Simulation summary

According to DFT-PBEsol, W2CoNi [#12] has a shortest distance between two atoms of 2.612 Å. According to DFT-HSE06, BiNbO4 [#15] has a shortest distance between two atoms of 1.866 Å. According to DFT-HSE06, SrAuSbTe3 [P21/m] has a shortest distance between two atoms of 2.867 Å. At the DFT-r2SCAN level, PtPdTe2Se2 [#14] shows a shortest distance between two atoms of 2.574 Å. According to DFT-r2SCAN, Hf2TiN3 [#11] has a shortest distance between two atoms of 2.163 Å. According to DFT-HSE06, Pb3CdSSe3 [#8] has a shortest distance between two atoms of 2.807 Å. According to DFT-HSE06, Na3ScF6 [P21/c] has a shortest distance between two atoms of 2.006 Å. According to DFT-PBEsol, NaSnF2Cl [#11] has a shortest distance between two atoms of 2.089 Å. According to DFT-r2SCAN, MgZrTiO5 [#12] has a shortest distance between two atoms of 1.852 Å. At the DFT-r2SCAN level, Ba2Sr3Ca4 [#12] shows a shortest distance between two atoms of 3.968 Å. At the DFT-r2SCAN level, LaY2Ni4Zn2 [C2/m] shows a shortest distance between two atoms of 2.439 Å. At the DFT-r2SCAN level, Y2Hf2N3 [C2/m] shows a shortest distance between two atoms of 2.185 Å. According to DFT-r2SCAN, Nb4Pt [#12] has a shortest distance between two atoms of 2.699 Å. According to DFT-r2SCAN, Co2PdNi3 [C2/m] has a shortest distance between two atoms of 2.445 Å. According to DFT-r2SCAN, Ba6O5F [C2/m] has a shortest distance between two atoms of 2.671 Å. According to DFT-r2SCAN, Rh3NiB2 [#12] has a shortest distance between two atoms of 2.064 Å.